{"formula": "reduced-density amorphous InGaZnO4 (ρ = 5.53 g cm⁻³)", "case": "O atom (bonded to 1 In and 3 Zn; 3.33 Å from the defect) at an O vacancy (charge 0; the missing O was bonded to 1 Ga and 2 Zn; nearest metals Zn at 1.7 Å, Ga at 1.9 Å, Zn at 2.5 Å, Zn at 3.3 Å and Ga at 3.8 Å)", "xc": "LAK on r²SCAN geometries", "remark": "such values missed their lab check; a learned potential made the glass; it may ionize in a larger cell", "NQCC C_Q for ¹⁷O [MHz]": 1.82}